First-principles data

formula; space group; case; method; formation energy E_f [eV]
monoclinic Hg₃Zn₃Se₂Te₄; Cm; neutral mercury monovacancy (V_Hg) (site 2 of 3), relative to the pure elements, supercell of 36 atoms; r²SCAN; 1.09
rhombohedral Ba₂PdAu₆Si; R3̄m; neutral barium monovacancy (V_Ba), relative to the pure elements, supercell of 30 atoms; r²SCAN; 3.35
hexagonal SrPt₆Ga₄; P6̄m2; neutral carbon interstitial (Cᵢ), relative to the pure elements, supercell of 33 atoms; r2SCAN+SOC; 3.36
rhombohedral Ca₂RhZn₃; R3̄m; neutral antisite rhodium on the calcium sublattice (Rh_Ca), relative to the pure elements, supercell of 24 atoms; r²SCAN; 0.26